According to r2SCAN, an As vacancy with added F near the interface of Al2O3 on cation-terminated In0.5Ga0.5As(001) (In0.5Ga0.5As side, 4.9 Å from interface 1, i.e. the upper (001) face of In0.5Ga0.5As with cation termination meeting Al2O3) (remark: one site in one model; one charge is only metastable; includes a wider rearrangement of the stack; the same calculation in HSE06 missed its lab check) has a +2/+1 trap level above the In0.5Ga0.5As valence band edge of 0.40 eV and a +1/0 trap level above the In0.5Ga0.5As valence band edge of -0.08 eV.